When Rb4SbAsSn2H2 (Pm) is calculated with DFT-PBEsol, the mean electron effective mass is 0.17 electron masses.
When SiSe (Cmc21) is calculated with HSE06+D3 (remark: doubtful), the mean electron effective mass is 0.31 electron masses.
When Al5Sb3Se3 (Pmm2) is calculated with DFT-r2SCAN, the mean electron effective mass is 0.25 electron masses.
When ZrSnS4 (C2/m) is calculated with DFT (LDA) (remark: doubtful: differences from other cells or methods may come from unequal k-meshes, smearings or other settings), the mean electron effective mass is 0.83 electron masses.
We ran TM on K2CuBrCl6 (I4/mmm) and found that its mean electron effective mass is 0.25 electron masses.
When a 2D sheet of Ge2SnF8 (C2/m) (2 layers) is calculated with r2SCAN+rVV10, the mean electron effective mass is 1.00 electron masses.
We ran MS0 on SnPb2TeO4Br2 (Amm2) and found that its mean electron effective mass is 0.33 electron masses.
When ordered WSe0.5Te1.5 (P2_1/m) is calculated with DFT (LDA) (remark: doubtful), the mean electron effective mass is 0.52 electron masses.
We ran r2SCAN+D3(BJ) on a 2D sheet of tin(IV) oxide (SnO2) (P-3m1) (1 layer) and found that its mean electron effective mass is 0.35 electron masses.
When Ag2GeS2Te (Cmc21) is calculated with DFT-r2SCAN, the mean electron effective mass is 0.13 electron masses.
When SrSnS2 (P21/m) is calculated with optB86b-vdW, the mean electron effective mass is 0.26 electron masses.
When SrAu2SiSe4 (I222) is calculated with DFT-r2SCAN, the mean electron effective mass is 0.27 electron masses.